pristine (100) surface of TiN, reaction C4H7O2* → C3H7* + CO2 at a full inhibitor layer of butanoic acid (bound by nPrCOOH → C4H7O2* + ½ H2; 5.6 per nm²), surface cell area 1.78 nm² | transition-state theory on r²SCAN+rVV10 (remark: this method missed its lab check on layers' densities and losses; a higher saddle may lie on the way; faster ways of decomposing weren't searched; the loss may only thin the layer; with estimated vibrations) | log10 of the net turnover frequency in s⁻¹ at 150 °C, neglecting competing reactions -24.0 | log10 of the net turnover frequency in s⁻¹ at 250 °C, neglecting competing reactions -16.9 | log10 of the net turnover frequency in s⁻¹ at 350 °C, neglecting competing reactions -12.0 | log10 of the net turnover frequency in s⁻¹ at 450 °C, neglecting competing reactions -8.5
clean (111) surface of copper, HfCl4 adsorbed on a full inhibitor layer of octylphosphonic acid (bound by OctPO3H2 → PC8H18O3* + ½ H2; 5.4 per nm²), less one molecule per cell,, A = 1.48 nm², P = 10 Pa | transition-state theory on optB88-vdW//r²SCAN+rVV10 (remark: not checked against measurements; the reference layer relaxed to a lower form; with estimated vibrations) | log10 of the equilibrium site occupancy (fraction of sites) by the intact molecule at 250 °C, neglecting reactions -9.0